Computed values

Task: estimate the rSCAN result for tetragonal perovskite barium titanate (under biaxial strain of -3.6% in the (001) plane).
Answer: calculated minimum vertical band gap 3.118 eV
Measurements on unstrained BaTiO3 (tetragonal, P4mm) find a smallest direct gap of 3.05 eV (single crystal, 298 K, from k^2 extrapolation, optical absorption edge).

Task: estimate the revPBE result for tetragonal Ta-Ir-Co compound TaIrCo2 [P4/mmm, no. 123].
Answer: average volume per atom 13 Å³/atom

Q: What does GGA-PBE give for a 2D sheet of V2Se2Te (remark: doubtful: it includes the strain energy of another functional's geometry)?
A: The formation energy from the elements is -0.4 eV per atom.

Q: What does vdW-DF-cx give for hexagonal tantalum ditelluride (TaTe2) [P63/mmc, no. 194]?
A: The mean density of states in a window of roughly ±0.2 eV centred on E_F is 0.766 states/eV per atom.

Q: What does GGA-PBE give for orthorhombic LaTiNO2 [Pmma, no. 51]?
A: The direction-averaged hole mass m_h (harmonic mean) is 0.465 m_e.

Q: What does GGA-PBE give for rhombohedral indium gallium phosphide InGa4P5 [R3m, no. 160]?
A: The calculated minimum vertical band gap is 0.949 eV.

Q: What does GGA-PBEsol give for γ-TiCu [P4/nmm, no. 129]?
A: The lattice parameter a is 3.077 angstrom, the length of lattice vector c is 5.842 angstrom, the theoretical density is 6.691 g/cm^3 and the mean NN distance is 2.565 angstrom.
When it is measured, a = 3.107, c = 5.919 Å (γ, B11). When TiCu (amorphous) is measured, the density is 6.25 g/cm³.

Task: estimate the GGA-PBE result for orthorhombic platinum nickel silicide PtNiSi2 [Pmn21, no. 31] (under biaxial strain of -3% in the (001) plane).
Answer: lattice parameter a 3.400 angstrom, lattice constant b 5.248 angstrom, length of lattice vector c 6.044 angstrom, theoretical density 9.546 g/cm^3, mean NN distance 2.354 angstrom and smallest first-neighbour distance of platinum 2.343 angstrom

Task: estimate the PBE+U result for orthorhombic copper chromium manganese oxide CuCrMnO4 [Imma, no. 74].
Answer: lattice parameter a 6.030 angstrom, lattice constant b 6.050 angstrom and length of lattice vector c 8.498 angstrom

Task: estimate the GGA-PBEsol result for monoclinic LuScSi2O7 [C2, no. 5].
Answer: formation energy from the elements -3.3 eV per atom

Task: estimate the GGA-PBEsol result for rock-salt barium telluride (uniaxial strain ε = +1.2% along [001]).
Answer: static relative permittivity 13

Q: What does MACE-MPA-0 (machine-learned potential) give for InBP2 [P-4m2]?
A: The average volume per atom is 18 Å³/atom.

Task: estimate the r2SCAN+D3(BJ) result for rhombohedral sodium bismuth sulfide (NaBiS2) [R-3m, no. 166] (remark: doubtful).
Answer: direction-averaged hole mass m_h (harmonic mean) 1.324 m_e

Task: estimate the PET-OMAD-S (machine-learned potential) result for tetragonal CSi3 [P-4m2, no. 115].
Answer: lowest zone-centre optic mode frequency (negative when imaginary) 211.1 cm-1

Q: What does GW (G0W0 from PBE) give for trigonal Ge5Si [P3m1, no. 156] (1 GPa)?
A: The calculated minimum vertical band gap is 1.046 eV.

Task: estimate the PET-OMat-S (machine-learned potential) result for monoclinic RuPt5GeSi5 [Pm, no. 6].
Answer: bulk modulus B_0 177 GPa